DFT results

Formula & Case & Theory & Distance from H to B (the nearest B among the neighbors of H and of its starting site) [Å] & Stretching force constant between H and B (the nearest B among the neighbors of H and of its starting site) [eV/Å²] & Distance from H to As (the nearest As among the neighbors of H and of its starting site) [Å] & Stretching force constant between H and As (the nearest As among the neighbors of H and of its starting site) [eV/Å²] & Distance from H to B (the 2nd to 3rd nearest B among the neighbors of H and of its starting site) [Å] & Stretching force constant between H and B (the 2nd to 3rd nearest B among the neighbors of H and of its starting site) [eV/Å²] \\
\hline
cubic BAs & hydrogen on the arsenic site (HAs), defect charge -1, 1 unpaired spin, with off-site relaxation of H & HSE06 & 1.19 & 21.7 & 2.66 & 1.1 & 2.66 & -0.1 \\